DFT results

Task: estimate the r2SCAN result for a (10-10)-oriented surface of barium tin oxide (BaSn3O4) in P-62c (terminated by Sn over 2 O, from the bulk band edges).
Answer: ionization energy 5.2 eV

Task: estimate the r2SCAN with HSE06 band edges result for interstitial magnesium (Mg_i) in Mg3TeO6 (magnesium orthotellurate) in R3 (remark: further charges may be stable).
Answer: ZPL energy for hole capture by the 0 charge state 3.77 eV, relaxation energy E_rel (hole capture, initial charge 0) 1.17 eV, avg. phonon energy (h⁺ capture at q = 0) 68 meV, lower bound to the Huang-Rhys S factor for hole capture at a centre in charge state 0 17.3, classical nonradiative hole-trapping barrier (defect charge 0 before capture) 1.44 eV and PL peak position for radiative hole capture by the 0 charge state 2.60 eV

Task: estimate the r2SCAN+U result for a (001)-oriented surface of strontium iron tantalum oxide (Sr2FeTaO6) in P2_1/c (terminated by 2 O over FeTa, from the bulk band edges).
Answer: ionization energy 6.4 eV

Task: estimate the HSE06 result for substitutional silicon on the boron site (SiB) in ScIn(BO3)2 in R-3.
Answer: (-1/+1) CTL above the VBM 4.68 eV and (-1/+1) CTL below the CBM 1.30 eV

Q: What does r2SCAN give for the (010) surface of Ti3CO2 in Fddd (ending in Ti over TiCO2)?
A: The outward shift δz of outer Ti atoms with respect to mid-slab is -0.24 angstrom.

Q: What does HSE06 give for a defect pair of hydrogen in an interstitial position and substitutional sodium on the calcium site (H_i–Na_Ca) in fluorite calcium difluoride?
A: The total magnetic moment in charge state +1 is 1 Bohr magnetons, the total magnetic moment in charge state 0 is 0 Bohr magnetons and the total magnetic moment in charge state -2 is 0 Bohr magnetons.

Task: estimate the r2SCAN result for a (110)-oriented surface of zirconium tantalum carbide (ZrTa2C) in Cmmm (terminated by Ta over C).
Answer: electron work function 3.8 eV

Q: What does r2SCAN+rVV10 give for Bi4O4I3Cl in Amm2?
A: The atomic volume is 24 A^3/atom.